Computed values

* Ga2OF4 (P-3c1), (0001) surface: DFT-r2SCAN specific surface energy 0.67 J m⁻²
* Ni2In-type caesium platinide: optB86b-vdW net spin moment 0.00 μ_B/atom
* HgS (mercuric sulfide) (C2/c), temperature: 300: Boltzmann equation in r2SCAN+rVV10 r2SCAN BTE lattice thermal conductivity at room temperature, averaged over x, y and z 1.11 W/mK, r2SCAN BTE phonon thermal conductivity κ_ph in the direction of poorest heat conduction at room temperature 0.85 W/mK, ratio of largest to smallest principal lattice thermal conductivity at room temperature from the phonon Boltzmann equation at the r²SCAN level 1.76, mean phonon Γ/ω at room temperature (r2SCAN BTE) 4.03 %, coherence fraction κ_C/(κ_P + κ_C) at room temperature from r2SCAN BTE calculations 10.48 %
* Ba3Ti3O6(BO3)2 (P-62m): DFT-HSE06 calculated bandgap energy 3.77 eV